| compound | space group | system | method | result |
|---|---|---|---|---|
| ordered NbWGe₁.₅Si₂.₅ | Pmm2 | - | rSCAN | electronic density of states near the Fermi level (within about 0.4 eV) 0.260 states/eV per atom |
| cryolite-type Na₃FeF₆ | - | neutral missing iron atom, supercell of 40 atoms | r2SCAN | total spin moment m_s of the cell 12 μB; maximum site-projected spin moment 3.306 μB |